Simulation summary

ωB97X-D3(BJ) run on protonolysis reaction B(CH3)3(g) + N2H4(g) → B(CH3)2(NHNH2)(g) + CH4(g) finished: r(B–N) for the bond formed in the first product = 1.40 Å, MBO(B–N) for the new bond in the first product = 1.46, Hirshfeld charge q(B) in the first product = 0.17 e, interatomic distance R(H-C) of the newly created bond in the second product = 1.10 Å, Mayer bond index for the H-C bond formed in the second product = 1.00
ωB97X-D3(BJ) run on reactant complex of the gas-phase ligand exchange SiH(N(CH3)2)3 + BH3 → SiH2(N(CH3)2)2 + BH2N(CH3)2, spin multiplicity 1 finished: separation of the boron and nitrogen atoms between which the reaction forms a bond = 1.64 Å, MBO of the B–N bond that forms in the reaction = 0.68
ωB97X-D3(BJ) run on protonolysis reaction BBr2NH2(g) + NH3(g) → BBr(NH2)2(g) + HBr(g) finished: r(B–N) for the bond formed in the first product = 1.41 Å, MBO(B–N) for the new bond in the first product = 1.47, Hirshfeld charge q(B) in the first product = 0.17 e, interatomic distance R(H-Br) of the newly created bond in the second product = 1.42 Å, Mayer bond index for the H-Br bond formed in the second product = 0.99